Simulation summary

According to r2SCAN, RaAl2O(BO3)2 (R32) has a mean atoms-in-molecules (AIM) basin volume for Ra of 27.5 Å^3, a mean atoms-in-molecules (AIM) basin volume for Al of 3.5 Å^3, a mean atoms-in-molecules (AIM) basin volume for B of 1.6 Å^3 and a mean atoms-in-molecules (AIM) basin volume for O of 18.4 Å^3.